Computed values

We ran r2SCAN+U on the strontium copper fluoride Sr2CuF6 (Cmce, No. 64) and found that its shear modulus is 31 GPa and its Young's modulus is 82 GPa.